near-interfacial V_O in an amorphous HfO<sub>2</sub>/InGaZn<sub>4</sub>O<sub>7</sub> bilayer, both layers amorphous, 4.0 Å from interface 2 in a-InGaZn<sub>4</sub>O<sub>7</sub>, coordinated by 1 Ga and 2 Zn
functional: HSE06
remark: one site in one model; a metastable level; the glass itself may hold the carrier; this method missed its lab check; includes rebonding
vertical defect level above the valence band edge of amorphous InGaZn<sub>4</sub>O<sub>7</sub>, charge state +1 to 0: 3.16 eV
reorganization energy in the final charge state, q = +1 → 0: 0.96 eV
vertical defect level above the valence band edge of amorphous InGaZn<sub>4</sub>O<sub>7</sub>, charge state 0 to +1: 0.62 eV
reorganization energy in the final charge state, q = 0 → +1: 1.58 eV
ΔQ between the relaxed geometries of charge states +1 and 0: 8.3 amu^½ Å

near-interfacial V_O in an amorphous Al<sub>2</sub>O<sub>3</sub>/InGaZn<sub>4</sub>O<sub>7</sub> bilayer, both layers amorphous, 3-coordinated site (all Al) in amorphous Al<sub>2</sub>O<sub>3</sub>, 2.1 Å away from interface 2
functional: HSE06
remark: one site in one model; a metastable level; not converged with the cell's size; this method missed its lab check
vertical defect level above the valence band edge of amorphous InGaZn<sub>4</sub>O<sub>7</sub>, charge state +1 to 0: 3.17 eV
reorganization energy in the final charge state, q = +1 → 0: 1.02 eV
vertical defect level above the valence band edge of amorphous InGaZn<sub>4</sub>O<sub>7</sub>, charge state 0 to +1: 0.77 eV
reorganization energy in the final charge state, q = 0 → +1: 1.38 eV
ΔQ between the relaxed geometries of charge states +1 and 0: 3.4 amu^½ Å